{"compound": "a-InGaZnO (In:Ga:Zn = 4:2:3)", "system": "In atom (bonded to 6 O; 2.46 Å from the defect) at an O vacancy holding one H (charge -1; as H on metal; the missing O was bonded to 2 In and 2 Zn; nearest metals Zn at 1.8 Å, Zn at 1.9 Å, In at 2.1 Å, In at 2.5 Å and Zn at 3.6 Å)", "method": "r2SCAN", "remark": "such values missed their lab check, which had only other elements; a learned potential made the glass; it may ionize in a larger cell; metals trap two of the electrons, and in HSE06 such forms are almost never as stable as charge +1", "¹¹⁵In nuclear quadrupole coupling constant (C_Q) [MHz]": -284, "EFG tensor asymmetry": 0.80}